First-principles data

Crystal & Case & Functional & avg. bond length (stretching bonds) [Å] \\
\hline
α-cristobalite SiO2(101) with 4.9 single silanols per nm² & band of the antisymmetric Mo-Cl stretch of Cl bonded to Mo (one mode per cell) at the reacting site before the step O-MoCl4* + SiH4 → O-MoHCl3* + SiH3Cl (earlier: MoCl5 binds at O-H and loses Cl as HCl), 1.6 nm² cell & GGA-PBEsol & 2.236 \\